Computed values

When volume diffusion of Ta in BCC Mo is calculated with GGA-PBEsol (remark: the same calculation in r2SCAN missed its lab check), the migration barrier of the pair of substitutional Ta and a vacancy on Mo sites is 1.32 eV.